{"compound": "(OH + H)/Ge(100)-(2×1) (one pair per dimer, all OH on one side of the row)", "system": "Cl atom (bonded to Ge of the surface; accepting an H bond from O) of reacted ZrCl4 (split into Cl3HOZr (with OH from the slab, on O) and Cl (on Ge)), coverage 0.78 per nm²", "method": "r2SCAN+rVV10", "remark": "other products may be lower", "length of the Cl-Ge bond to the substrate [Å]": 2.21, "H···A hydrogen-bond length (accepted from O) [Å]": 2.24, "height relative to the topmost heavy atom of the surface before adsorption [Å]": 0.4}
{"compound": "bare (-111) surface of monoclinic ZrO2", "system": "Cl atom (in Cl3Ge; bonded to Ge) of reacted GeCl4 (split into Cl3Ge (on O and Zr) and Cl (on Zr)), coverage 0.75 per nm²", "method": "r2SCAN+rVV10", "remark": "other products may be lower", "interatomic distance between bonded Cl and Ge atoms [Å]": 2.10, "height relative to the topmost heavy atom of the surface before adsorption [Å]": 3.3}